formula & symmetry & method & calculated bandgap energy [eV] \\
\hline
PdNiSe$_{4}$ & P2/m & r2SCAN+rVV10 & 0.00 \\
PuAcBaO$_{6}$ & P-31c & HSE06 & 3.18 \\